Calculated properties

methylated a-SiO2 representing SiOCH, with surface densities of 2.8 nm⁻² for Si-CH3 and 1.4 nm⁻² for OH, reaction O-H* + Hf(NMe2)4 → O-Hf(NMe2)3* + HNMe2 (Hf(NMe2)4 = tetrakis(dimethylamido)hafnium) at a full inhibitor layer of bis(dimethylamino)dimethylsilane (bound by SiMe2(NMe2)2 + H* → SiC4H12N* + C2H7N; 0.7 per nm²), supercell area 1.45 nm², p_gas = 10 Pa
functional: transition-state theory on r2SCAN+rVV10
remark: not checked against measurements; from a constrained structure, not a true saddle; one patch of a glass that a learned potential made; the slab may have a lower form; the top may be a constrained point on the way into the layer; with estimated vibrations
log10 of net reaction events per site per second at 150 °C, disregarding competing reactions: -3.3
log10 of net reaction events per site per second at 250 °C, disregarding competing reactions: -3.7
log10 of net reaction events per site per second at 350 °C, disregarding competing reactions: -3.9